| formula | system | theory | shortest bond length from In to the ligand's carboxyl O [Å] | longest bond length from In to the ligand's carboxyl O [Å] | bond length from In to the ligand's alcohol OH [Å] | shortest bond length from In to water [Å] | longest bond length from In to water [Å] |
|---|---|---|---|---|---|---|---|
| aqueous [In(C₄H₄O₅)(H₂O)₃]⁺ ion | octahedral, singlet, ligand bound by 1 alcohol OH and 2 carboxyl O, protonated at coordinated alcohol O; ligand, in any protonation state: L-malate | B3LYP-D4/C-PCM with no outer waters | 2.128 | 2.147 | 2.256 | 2.199 | 2.211 |